zero-bias MIM junction of FE Hf0.5Zr0.5O2(001) (Pca2_1) with W(110) on both sides, 8 cation planes thick, ordered alloy, bcc W strained to fit the film, abrupt single-domain model, polarization counted from cubic fluorite, with Mo in place of all the outermost cations and 1 O added for each outermost cation at its top interface, at the bottom electrode by LDA on r2SCAN+rVV10 geometries (remark: the same calculation in r2SCAN+rVV10 missed its lab check; sensitive to spin; includes any change in the interface's bonding) → n-type Schottky barrier for P away from the electrode relative to P toward it -0.41 eV
zero-bias MIM junction of FE HfO2(111) (Pca2_1) with Ru(0001) on both sides, 6 cation planes thick, hcp Ru strained to fit the film, abrupt single-domain model, polarization counted from cubic fluorite, with 1 O removed for each outermost cation at its top interface, at the top electrode by PBEsol with a finer k-mesh on r2SCAN+rVV10 geometries (remark: the same calculation in r2SCAN+rVV10 missed its lab check; includes any change in the interface's bonding) → n-type Schottky barrier for P away from the electrode relative to P toward it 0.24 eV
zero-bias MIM junction of FE ZrO2(001) (Pca2_1) with W(110) on both sides, 8 cation planes thick, bcc W strained to fit the film, abrupt single-domain model, polarization counted from cubic fluorite, with 1/2 O removed for each outermost cation at its top interface, at the top electrode by PBEsol with a finer k-mesh on r2SCAN+rVV10 geometries (remark: the same calculation in r2SCAN+rVV10 missed its lab check; includes any change in the interface's bonding) → n-type Schottky barrier for P away from the electrode relative to P toward it 0.05 eV
wurtzite-phase Al0.67Sc0.33N(0001) layer between two platinum (111) contacts held at the same potential, 8 cation planes thick, ordered alloy with zigzag chains of the rarer cation, fcc Pt strained to fit the film, single domain, with 1/3 F added for each outermost cation at its top interface, at the top electrode by TASK on r2SCAN+rVV10 geometries (remark: the same calculation in r2SCAN+rVV10 missed its lab check; an interface reacted; includes any change in the interface's bonding) → n-type Schottky barrier for P away from the electrode relative to P toward it 1.28 eV